Computed values

[MGGAC] Al₂GaAs₃ (space group P3m1, #156), +3.6% equibiaxial strain in (0001), other strain components zero: calculated bandgap = 1.85 eV
[hybrid DFT (HSE06)] VTe2 (space group Pnnm) (remark: not the ground state): calculated bandgap = 0.00 eV
[DFT-PBEsol] Mo5Rh3Ni2 (space group Cm), at 10 GPa: calculated bandgap = 0.00 eV
[hybrid DFT (HSE06)] ordered In₀.₈Al₀.₂P₀.₆Sb₀.₄ (space group Imm2, #44), constrained to the In₄AlAs₃Sb₂ lattice: calculated bandgap = 0.40 eV
[DFT (LDA)] AlAgPtRh (space group F-43m, #216), at p = 5 GPa: calculated bandgap = 0.00 eV
[MS-B86bl] Ni₄Co₁₅Fe (space group P4/mmm, #123): calculated bandgap = 0.00 eV
[DFT (r2SCAN)] AlHgAg₂Sc₄ (space group R-3m, #166), constrained to the Sc₄Ag₂ZnAl lattice: calculated bandgap = 0.00 eV
[evGW0@r²SCAN] NbLa₃O₇ (space group Pnma, #62): calculated bandgap = 5.09 eV [lab value: NbLa3O7 (phase not stated): band gap = 3.9 eV (powder)]
[hybrid DFT (HSE06)] ordered BeSn₀.₅Ge₀.₅P₀.₅As₁.₅ (space group P1, #1), at p = 1 GPa: calculated bandgap = 1.33 eV
[PBEsol+DMFT] Ni₄PtFe (space group Cmmm, #65), +3% biaxial strain parallel to (100): calculated bandgap = 0.00 eV
[PBEsol+DMFT] PNi₂GaO₆ (space group R3, #146): calculated bandgap = 3.62 eV
[hybrid DFT (HSE06)] AuGeBi (space group P3m1, #156): calculated bandgap = 0.00 eV
[r²SCAN+SOC] Sr4Pd8Bi3Sb (space group Fmm2), +3% biaxial strain in the (010) plane: calculated bandgap = 0.00 eV
[hybrid DFT (HSE06)] GeCN₂ (space group P6₃/mmc, #194): calculated bandgap = 0.90 eV
[hybrid DFT (HSE06)] NiCo (space group Pmma, #51): calculated bandgap = 0.00 eV
[rVV10] C₆H₅FN₂ (space group P-1, #2), at p = 1.5 GPa: calculated bandgap = 3.34 eV